| formula | space group | case | functional | remark | electronic DOS in a window of about ±0.2 eV centered on the Fermi energy [states/eV per atom] |
|---|---|---|---|---|---|
| (100) tetragonal EuNiGe₃ surface | #107 | 4.3 Å slab | DFT-PBEsol | doubtful | 1.276 |